DFT results

rev-vdW-DF2 predicts that tmm adsorbed on Si-terminated tetragonal MoSi2(112) (tmm: trimethylenemethane) has a shortest interfacial C–Si bond, adsorbate C to surface Si of 1.97 Å and a longest C-C bond length in the adsorbate of 1.50 Å.
rev-vdW-DF2 gives Ni/Si-terminated NiSi(111) with adsorbed CCCCC (remark: the surface itself rearranges) a shortest interfacial C–Si bond, adsorbate C to surface Si of 1.89 Å, a shortest interfacial C–Ni bond, adsorbate C to surface Ni of 2.03 Å and a longest C-C bond length in the adsorbate of 1.48 Å.